Calculated properties

Formula  Space group  Functional  400–700 nm absorption cross section per volume of a sphere in water in the small-particle limit [μm²/μm³]  700–1350 nm absorption cross section per volume of a sphere in water in the small-particle limit [μm²/μm³]
Cu3GaGe  Pmmn, No. 59  DFT (r2SCAN)  15  2.9